- reaction RuCp2(g) + CH3OH(g) → Ru(s) + 2 CpH(g) + HCHO(g): rev-vdW-DF2 (remark: this method missed its lab check, putting depositions too far uphill) reaction Gibbs energy at 200 °C with all gaseous species at partial pressures of 1 bar 0.18 eV, reaction Gibbs energy at 300 °C with all gaseous species at partial pressures of 1 bar -0.01 eV, reaction Gibbs energy at 400 °C with all gaseous species at partial pressures of 1 bar -0.19 eV
- reaction 1/2 [RhCl(CO)2]2(g) + 1/2 [AlCl3]2(g) + 2 H2(g) → RhAl(s) + 2 CO(g) + 4 HCl(g): optB88-vdW//rev-vdW-DF2 (remark: this method missed its lab check, putting depositions too far uphill) reaction Gibbs energy at 400 °C with all gaseous species at partial pressures of 1 bar 0.47 eV